DFT results

Within r²SCAN molecular dynamics, the recoil ejection of HfF from the surface of fluorinated monoclinic HfO2(001) with 7.6 bridging F per nm², then modified by replacing O with 2 F at 0.9 per nm² (outward normal kick, whole HfF moiety, anchored by 3 Hf-O and 3 Hf-F bonds, Hf 1.70 Å below the highest atom, 1.06 nm² cell, 0 K) (remark: not checked against measurements; may be off, as the trajectory didn't conserve energy well) is found to have an estimated outward kinetic energy of the ejected HfF4 after a recoil of 16.03 eV of 1.91 eV.